Calculated properties

crystal  space group  case  theory  remark  result
ZrPtGa  P-62m, hexagonal  -  TASK  not checked against measurements; the lattice has imaginary phonons at 295 K in one or more functionals  product ρλ of resistivity and mean free path (constant mean free path, along a) 477 ×10⁻¹⁶ Ω m²; product ρλ of resistivity and mean free path (constant mean free path, along c) 9.65 ×10⁻¹⁶ Ω m²; product ρλ of resistivity and mean free path (constant mean free path, averaged over directions) 27.8 ×10⁻¹⁶ Ω m²
Ta3B4  Immm  -  hybrid DFT (HSE06)  not checked against measurements  product ρλ of resistivity and mean free path (constant mean free path, along a) 8.91 ×10⁻¹⁶ Ω m²; product ρλ of resistivity and mean free path (constant mean free path, along b) 11.3 ×10⁻¹⁶ Ω m²; product ρλ of resistivity and mean free path (constant mean free path, along c) 13.0 ×10⁻¹⁶ Ω m²; product ρλ of resistivity and mean free path (constant mean free path, averaged over directions) 10.8 ×10⁻¹⁶ Ω m²
La₅Cu₄As₄O₄Cl₂  I4/mmm, tetragonal  relaxed using the r2SCAN functional  LAK  -  product ρλ of resistivity and mean free path (constant mean free path, along a) 39.7 ×10⁻¹⁶ Ω m²; product ρλ of resistivity and mean free path (constant mean free path, along c) 3.31e+06 ×10⁻¹⁶ Ω m²; product ρλ of resistivity and mean free path (constant mean free path, from the conductivity's mean over directions) 59.5 ×10⁻¹⁶ Ω m²